- amorphous SiO2 with a surface concentration of 1.4 free –OH sites/nm², etch step (*O)SiF3 + HF(g) + HF(g) → *OH + HF(g) + SiF4(g) (HF breaking the last Si-O back bond, with a second HF as the proton's relay; once the site has reacted with 2 HF), surface Si with pre-reaction bonds to F of 1.56, 1.57 and 1.58 Å and to O of 1.59 Å, of which the 1.59 Å one breaks, lateral cell area 1.45 nm²: HSE06-D3(BJ)//r2SCAN+rVV10 with a ωB97M-V cluster correction (remark: not checked against measurements; one patch of a glass that a learned potential made; one site of one small amorphous model; the surface is metastable, as it has a lower form) energy of co-adsorption of both molecules prior to reaction (exothermic negative) -1.11 eV, net energy change from isolated reactants to isolated products 0.10 eV, energy change on forming the adsorbed products from the separated reactants -0.79 eV, desorption energy E_des of both gas-phase products 0.89 eV